compound, method, remark, refractive index at a wavelength of 1550 nm
In11Ge27Sb23Se39 glass (at.%), r2SCAN with HSE06's shift, a learned potential made the glass, 4.194
amorphous Ge44As8Se24Te24, r2SCAN with HSE06's shift, a learned potential made the glass, 4.053
amorphous Sb41Se59, r2SCAN with HSE06's shift, a learned potential made the glass, 3.351
amorphous As45Ge18Te37, r2SCAN with HSE06's shift, a learned potential made the glass, 4.260
amorphous Sb19Ge16Se43Te22, r2SCAN with HSE06's shift, a learned potential made the glass, 3.285
Ge25As38Te37 glass (at.%), r2SCAN with HSE06's shift, a learned potential made the glass, 4.270
Sb40Se54S6 glass (at.%), r2SCAN with HSE06's shift, a learned potential made the glass, 3.262
As9Sb36Se55 glass (at.%), r2SCAN with HSE06's shift, a learned potential made the glass, 3.362
amorphous Ge36Se57S7, r2SCAN with HSE06's shift, a learned potential made the glass, 2.506
Si24Te26Se50 glass (at.%), r2SCAN with HSE06's shift, a learned potential made the glass, 2.545
Ga30Ge8As14Se48 glass (at.%), r2SCAN with HSE06's shift, a learned potential made the glass, 2.878
Ge32As28Se22S18 glass (at.%), r2SCAN with HSE06's shift, a learned potential made the glass, 3.223
Ge13Sb42Te34Se11 glass (at.%), r2SCAN with HSE06's shift, a learned potential made the glass, 5.025
amorphous Ge35As20Se45, r2SCAN with HSE06's shift, a learned potential made the glass, 3.275
Sb49Se51 glass (at.%), r2SCAN with HSE06's shift, a learned potential made the glass, 3.846
amorphous Sb42Ge6Se32Te20, r2SCAN with HSE06's shift, a learned potential made the glass, 4.425
amorphous Ge40As22Te38, r2SCAN with HSE06's shift, a learned potential made the glass, 4.458
Ge50Te19Se31 glass (at.%), r2SCAN with HSE06's shift, a learned potential made the glass, 4.156
amorphous Ge20Te67Se13, r2SCAN with HSE06's shift, a learned potential made the glass, 4.190
As34Se66 glass (at.%), r2SCAN with HSE06's shift, a learned potential made the glass, 2.768
Sb52Te33S15 glass (at.%), r2SCAN with HSE06's shift, a learned potential made the glass, 4.932
Te80Ge20 glass, r2SCAN with HSE06's shift, a learned potential made the glass, 4.335
Ge23Sb42Te35 glass (at.%), r2SCAN with HSE06's shift, a learned potential made the glass, 5.446
Ge46Si17Te10Se27 glass (at.%), r2SCAN with HSE06's shift, a learned potential made the glass, 3.731